HSE06 on r2SCAN+rVV10 geometries predicts that the 180° domain wall on (010) in polar orthorhombic (Pca21) ZrO2 (with the tetragonal pattern reversed and the polar layers in register, which is locally Pbca, at +2% biaxial strain across the polar axis) (remark: not checked against measurements) has a γDW of 58.5 mJ/m² and a DW motion barrier, whole wall one step, O crossing the cation plane of 257.8 mJ/m².